Computed values

crystal; symmetry; case; functional; result
Al2 Cu1 Ni1; P4/mmm, no. 123; -; PW91; lowest optical phonon frequency at Γ (imaginary shown as negative) 134.1 cm-1
Nb1 O6 Sc2 Sr1; R32, no. 155; -; MACE-MPA-0 (machine-learned potential); lowest optical phonon frequency at Γ (imaginary shown as negative) -261.9 cm-1
Ta1 V1 W2; Pmmm, no. 47; -; PET-MAD-S 1.6 (machine-learned potential); lowest optical phonon frequency at Γ (imaginary shown as negative) 134.7 cm-1
As1 Na3; Fm-3m, no. 225; uniaxial [110] strain of -0.5%; DFT (PBEsol); lowest optical phonon frequency at Γ (imaginary shown as negative) 90.08 cm-1
Co6 Ta1 W1; P-6m2, no. 187; -; EAM (force field); lowest optical phonon frequency at Γ (imaginary shown as negative) 41.42 cm-1
ordered MgS0.5Se0.5; R-3m, no. 166; -; vdW-DF; lowest optical phonon frequency at Γ (imaginary shown as negative) 119.8 cm-1
Li2 O2 Pd1; Immm, no. 71; +2% isotropic strain within the (100) plane; DFT (PBE); "lowest optical phonon frequency at Γ (imaginary shown as negative) 210.9 cm-1; average ε_∞ 5.269"
LuHfNO2; Pmma; -; MACE-MPA-0 (machine-learned potential); lowest optical phonon frequency at Γ (imaginary shown as negative) -332.7 cm-1
Cd2 Te3 Zn1; Imm2, no. 44; uniaxial [001] strain of -0.75%; MACE-MPA-0 (machine-learned potential); lowest optical phonon frequency at Γ (imaginary shown as negative) 36.24 cm-1
In2AsSb; P-4m2; on the lattice of In2PSb; DFT (PBE); lowest optical phonon frequency at Γ (imaginary shown as negative) 36.17 cm-1
S1 Se1 Sn1 Zn1; R3m, no. 160; -; MACE-MPA-0 (machine-learned potential); lowest optical phonon frequency at Γ (imaginary shown as negative) 27.82 cm-1
MgCd2ZnO4; R3m; -; DFT (PBEsol); lowest optical phonon frequency at Γ (imaginary shown as negative) 35.02 cm-1
ordered ZnSe0.25Te0.75; P3m1, no. 156; -; PET-OMAD-S (machine-learned potential); lowest optical phonon frequency at Γ (imaginary shown as negative) 33.76 cm-1
InTe; P63/mmc; -1.2% biaxial strain in the (0001) plane; PBE+D3(BJ); lowest optical phonon frequency at Γ (imaginary shown as negative) 17.57 cm-1
Ge2 Ni3 Ru1 Si2; Pm, no. 6; -; MACE-MPA-0 (machine-learned potential); lowest optical phonon frequency at Γ (imaginary shown as negative) 109.7 cm-1
Cu3Au-type HfRh3; -; -2.4% isotropic strain within the (001) plane; rev-vdW-DF2; lowest optical phonon frequency at Γ (imaginary shown as negative) 124.6 cm-1
Mg4 S1 Se2 Te1; Cm, no. 8; -; PET-OMAD-S (machine-learned potential); lowest optical phonon frequency at Γ (imaginary shown as negative) 42.29 cm-1
Hf1 Se2; -; isolated sheet; DFT-LDA; lowest optical phonon frequency at Γ (imaginary shown as negative) 96.42 cm-1
Ag1 In2 Sr1; P4/mmm, no. 123; uniaxial [100] strain of -1.5%; DFT (PBEsol); lowest optical phonon frequency at Γ (imaginary shown as negative) 72.55 cm-1
Co2Pd; P-3m1; -3% biaxial strain in the (0001) plane; DFT (PBEsol); lowest optical phonon frequency at Γ (imaginary shown as negative) 96.88 cm-1
Al3 As2 Ga1 Sb2; Pm, no. 6; uniaxial [010] strain of +2%; PET-OMat-S (machine-learned potential); lowest optical phonon frequency at Γ (imaginary shown as negative) 53.51 cm-1
HfZrSe4; I-4m2; -; DFT (PBEsol); lowest optical phonon frequency at Γ (imaginary shown as negative) -51.36 cm-1
Al2 Ga1 In3 Sb6; P-4m2, no. 115; -1% isotropic strain within the (001) plane; MACE-MPA-0 (machine-learned potential); lowest optical phonon frequency at Γ (imaginary shown as negative) 34.06 cm-1
Sr2ZrSnO6; Pmm2; -; MACE-MPA-0 (machine-learned potential); lowest optical phonon frequency at Γ (imaginary shown as negative) 10.93 cm-1